compound; theory; remark; harmonic Allen-Feldman heat conductivity at 300 K [W m-1 K-1]; thermal diffusivity at 300 K [mm²/s]
amorphous Si0.337C0.663:H (5 at.% H, 2.462 g/cm3); r2SCAN+rVV10; "a learned potential made the glass; this method failed its lab check; its conductivities tend to be low"; 1.06; 0.552
amorphous Ge–As–Te–Se (24 at.% Ge, 7 at.% As, 29 at.% Te and 40 at.% Se); r2SCAN+rVV10; "a learned potential made the glass; this method failed its lab check; its conductivities tend to be low"; 0.128; 0.104
amorphous Ge–As–Te (22 at.% Ge, 38 at.% As and 40 at.% Te); r2SCAN+rVV10; "a learned potential made the glass; this method failed its lab check; its conductivities tend to be low"; 0.140; 0.107
amorphous Si0.56Ge0.23Na0.21Ox; r2SCAN+rVV10; "a learned potential made the glass; this method failed its lab check; its conductivities tend to be low"; 0.688; 0.374